CsGe2I5 (Cmm2) was studied in vdW-DF-cx, where its ρ equals 4.86 g cm⁻³ and its decomposition energy (negative if stable) equals 31 meV per atom.

When MgF2 (P42/mnm) is measured, the cohesive energy is 336.82 kcal/mol (single crystal, atomization enthalpy at 298.15 K). When MgF2 (sellaite, P42/mnm) is measured, the density is 3.15 g/cm³ (given as specific gravity). fluorite-type MgF₂ was studied in r2SCAN, where its ρ equals 3.47 g cm⁻³, its decomposition energy (negative if stable) equals 155 meV per atom and its cohesive energy equals 4.84 eV per atom.

Within PBEsol, MgAgZn (Imma) is found to have a ρ of 6.40 g cm⁻³ and a total DOS at the Fermi energy of 0.26 per eV per atom.

Zr₃Zn (P4/mmm) was studied in r2SCAN, where its ρ equals 6.69 g cm⁻³, its decomposition energy (negative if stable) equals 29 meV per atom and its total DOS at the Fermi energy equals 1.03 per eV per atom.

W₃IrPt₂ (P6̄m2) was studied in r2SCAN, where its ρ equals 20.61 g cm⁻³, its cohesive energy equals 7.17 eV per atom and its total DOS at the Fermi energy equals 0.60 per eV per atom.

Within r2SCAN, ordered Ta₀.₇₅Nb₀.₂₅C (R3̄m) is found to have a ρ of 12.73 g cm⁻³, a cohesive energy of 8.27 eV per atom and a total DOS at the Fermi energy of 0.32 per eV per atom.

CaSn₂F₆ (Cmc2₁) was studied in r²SCAN+rVV10, where its ρ equals 4.64 g cm⁻³, its decomposition energy (negative if stable) equals 28 meV per atom and its cohesive energy equals 4.64 eV per atom.

Within r2SCAN, V₃Pt (P4/mmm) is found to have a ρ of 10.43 g cm⁻³ and a cohesive energy of 5.26 eV per atom.

K₂Na₆Ni₃Ga₄ (P3̄m1) was studied in r²SCAN+rVV10, where its ρ equals 2.46 g cm⁻³, its decomposition energy (negative if stable) equals 51 meV per atom, its cohesive energy equals 2.52 eV per atom and its total DOS at the Fermi energy equals 0.47 per eV per atom.

CsI₂Br (Cmc2₁) was studied in r²SCAN+rVV10, where its ρ equals 4.28 g cm⁻³, its decomposition energy (negative if stable) equals 70 meV per atom and its cohesive energy equals 2.28 eV per atom.

As measured, ZnO (P63mc) has a density of 5.6 g/cm³ (zincite). Within PBEsol, wurtzite ZnO is found to have a ρ of 5.74 g cm⁻³.

LaIn2 (P6/mmm) was studied in r2SCAN, where its ρ equals 7.21 g cm⁻³, its decomposition energy (negative if stable) equals 17 meV per atom and its total DOS at the Fermi energy equals 0.55 per eV per atom.

Rb₃MoO₄F (R3m) was studied in r2SCAN, where its ρ equals 3.89 g cm⁻³, its decomposition energy (negative if stable) equals 2 meV per atom and its cohesive energy equals 4.64 eV per atom.

K₂TiAs₂O₆ (R3̄m) was studied in r2SCAN, where its ρ equals 3.82 g cm⁻³, its decomposition energy (negative if stable) equals 48 meV per atom and its cohesive energy equals 4.73 eV per atom.

BAsO₃ (P2₁) was studied in r2SCAN, where its ρ equals 3.01 g cm⁻³, its decomposition energy (negative if stable) equals 18 meV per atom and its cohesive energy equals 5.40 eV per atom.

ScNiSi₂ (Cmcm) was studied in r2SCAN, where its ρ equals 4.51 g cm⁻³, its decomposition energy (negative if stable) equals -11 meV per atom, its cohesive energy equals 5.28 eV per atom and its total DOS at the Fermi energy equals 0.36 per eV per atom.

Within r2SCAN, AlSi₂O₄(PO₄) (P1) is found to have a ρ of 2.36 g cm⁻³, a decomposition energy (negative if stable) of 69 meV per atom and a cohesive energy of 6.13 eV per atom.

Within r2SCAN, NbVAs (P6̄2m) is found to have a ρ of 8.01 g cm⁻³, a decomposition energy (negative if stable) of 30 meV per atom, a cohesive energy of 5.27 eV per atom and a total DOS at the Fermi energy of 0.49 per eV per atom.

As measured, CaCN2 (R-3m) has a density of 2.29 g/cm³ (hexagonal, 298 K). CaCN₂ (R3̄m) was studied in r2SCAN, where its ρ equals 2.30 g cm⁻³, its decomposition energy (negative if stable) equals -453 meV per atom and its cohesive energy equals 5.84 eV per atom.

Within r2SCAN, Cd3Sc2Ge3O12 (Ia-3d) is found to have a ρ of 5.73 g cm⁻³, a decomposition energy (negative if stable) of -22 meV per atom and a cohesive energy of 5.08 eV per atom.

ThAs (Fm-3m) was studied in r²SCAN+rVV10, where its ρ equals 9.48 g cm⁻³, its decomposition energy (negative if stable) equals -220 meV per atom, its cohesive energy equals 6.31 eV per atom and its total DOS at the Fermi energy equals 0.64 per eV per atom.

Tl₂Pb₅F₁₂ (I4/mmm) was studied in r²SCAN+rVV10, where its ρ equals 8.12 g cm⁻³, its decomposition energy (negative if stable) equals 15 meV per atom and its cohesive energy equals 4.05 eV per atom.

When InPS4 (I-4) is measured, the density is 3.177 g/cm³ (tetragonal, calculated from X-ray cell). InPS4 (I-4) was studied in optB86b-vdW, where its ρ equals 3.15 g cm⁻³ and its decomposition energy (negative if stable) equals 1 meV per atom.

BaMg₂Se₃ (Cmc2₁) was studied in r2SCAN, where its ρ equals 3.72 g cm⁻³, its decomposition energy (negative if stable) equals 72 meV per atom and its cohesive energy equals 3.88 eV per atom.